Ba-doped antipolar orthorhombic Pbca Hf$_{0.5}$Zr$_{0.5}$O$_{2}$ with 3.12% Ba on the cation sites and 1.56% charge-compensating O vacancies on the O sites, epitaxially strained to the (111) plane of the polar phase at +3% biaxial strain, in its own lowest-energy orientation, single Zr$_{16}$Hf$_{15}$BaO$_{63}$ SQS by HSE06 on r2SCAN+rVV10 geometries (remark: not checked against measurements) => calculated band gap (counting any defect levels) 5.35 eV
rock-salt GaN co-doped with 12.5 at.% Li and 25 at.% Zr (cation basis), σ = 0, single SQS configuration, Ga$_{30}$Zr$_{12}$Li$_{6}$N$_{48}$ by DFT-PBEsol (remark: the same calculation in HSE06 missed its lab check) => calculated band gap (counting any defect levels) 1.47 eV
P21/c monoclinic ZrO$_{2}$ with cation-site Y (6.25%) and anion-site H (3.12%), σ = 0, single SQS configuration, Zr$_{30}$Y$_{2}$O$_{62}$H$_{2}$ by DFT-r2SCAN (remark: not checked against measurements) => calculated band gap (counting any defect levels) 4.31 eV
polar orthorhombic Hf$_{0.5}$Zr$_{0.5}$O$_{2}$ (space group Pca2_1) with 3.12% of the cations replaced by Si and 3.12% by Ce, σ = 0, one Hf$_{15}$Zr$_{15}$SiCeO$_{64}$ SQS supercell, coherent polarization reversal with polar/spacer layer exchange by HSE06 on r2SCAN+rVV10 geometries (remark: another path to the same state is lower) => calculated band gap (at the transition state) 4.19 eV
HfO$_{2}$:Ti (Pca2₁, Ti on 6.25% of cation sites), (001) thin film, +2% epitaxial strain, one Hf$_{30}$Ti$_{2}$O$_{64}$ SQS supercell, lowest unconstrained path found for ferroelectric switching of 32 f.u. by HSE06 on r2SCAN+rVV10 geometries => calculated band gap (at the transition state) 4.77 eV
antipolar orthorhombic (Pbca) ZrO2 with Lu on 6.25% of the cation sites and compensating vacancies on 1.56% of the O sites, clamped to the polar phase's (001) plane at -2% biaxial strain, in its own lowest orientation, one quasi-random Zr30Lu2O63 cell by DFT-r2SCAN (remark: not checked against measurements) => calculated band gap (counting any defect levels) 3.87 eV
P21/c ZrO$_{2}$ with 6.25% of the cations replaced by Ba and 12.5% by Ta, σ = 0, single SQS configuration, Zr$_{26}$Ta$_{4}$Ba$_{2}$O$_{64}$ by HSE06 on r2SCAN+rVV10 geometries (remark: not checked against measurements) => calculated band gap (counting any defect levels) 4.73 eV
(Sc, P)-codoped t-Hf$_{0.5}$Zr$_{0.5}$O$_{2}$ (P42/nmc) with dopants on 6.25% and 6.25% of cation sites, respectively, σ = 0, single SQS configuration, Hf$_{14}$Zr$_{14}$Sc$_{2}$P$_{2}$O$_{64}$ by r2SCAN+rVV10 (remark: not checked against measurements; the tetragonal cell is distorted, and is tetragonal only on average) => calculated band gap (counting any defect levels) 4.66 eV
Ga-doped polar orthorhombic Hf$_{0.5}$Zr$_{0.5}$O$_{2}$ (Pca2₁) with Ga on 12.5% of cation sites and charge-compensating vacancies on 3.12% of O sites, (111) thin film, 0% epitaxial strain, one Hf$_{14}$Zr$_{14}$Ga$_{4}$O$_{62}$ SQS supercell, lowest unconstrained path found for ferroelectric switching of 32 f.u. by HSE06 on r2SCAN+rVV10 geometries => calculated band gap (at the transition state) 5.09 eV
polar orthorhombic Hf$_{0.5}$Zr$_{0.5}$O$_{2}$ (space group Pca2₁), uniform switching with polar-spacer interchange, (011) film, ε$_{biax}$ = -2%, one quasirandom Hf$_{16}$Zr$_{16}$O$_{64}$ cell by HSE06 on r2SCAN+rVV10 geometries => calculated band gap (at the transition state) 5.94 eV
monoclinic (P21/c) Hf0.5Zr0.5O2 with Sc on 9.38% of the cation sites and V on 9.38% of the cation sites, stress-free, one quasi-random Hf13Zr13Sc3V3O64 cell by DFT-PBEsol (remark: not checked against measurements) => calculated band gap (counting any defect levels) 1.91 eV
zinc blende GaN with Mg on 25% of the cation sites and Sn on 25% of the cation sites, stress-free, one quasi-random Ga24Mg12Sn12N48 cell by DFT (LDA) (remark: the same calculation in HSE06 missed its lab check) => calculated band gap (counting any defect levels) 0.60 eV
Ca-doped polar orthorhombic HfO$_{2}$ (Pca2₁) with Ca on 6.25% of cation sites and charge-compensating vacancies on 3.12% of O sites, (111) epitaxial film, biaxial strain of +2%, alloy modelled by one Hf$_{30}$Ca$_{2}$O$_{62}$ SQS, spatially uniform switching by oxygen transit through the metal planes, via Pbcm by HSE06 on r2SCAN+rVV10 geometries => calculated band gap (at the transition state) 4.98 eV
tetragonal (P42/nmc) Hf0.5Zr0.5O2 with Y on 12.5% of the cation sites and Mo on 6.25% of the cation sites, stress-free, one quasi-random Hf13Zr13Y4Mo2O64 cell by DFT-HSE06 (remark: not checked against measurements; the tetragonal cell is distorted, and is tetragonal only on average) => calculated band gap (counting any defect levels) 3.83 eV
La-doped polar orthorhombic ZrO$_{2}$ (Pca2₁) with La on 6.25% of cation sites and charge-compensating vacancies on 1.56% of O sites, biaxially strained (+2%) (001) film, single Zr$_{30}$La$_{2}$O$_{63}$ SQS, coherent polarization reversal through the tetragonal structure by HSE06 on r2SCAN+rVV10 geometries => calculated band gap (at the transition state) 4.95 eV
polar o-phase HfO$_{2}$ (Pca2_1) doped with Sr on 3.12% of cation sites, with 1.56% of the O sites vacant for charge compensation and a further 3.12% vacant uncompensated, no applied stress, one quasirandom Hf$_{31}$SrO$_{61}$ supercell, single-domain homogeneous reversal by way of the T phase (P4_2/nmc) by HSE06 on r2SCAN+rVV10 geometries => calculated band gap (at the transition state) 2.49 eV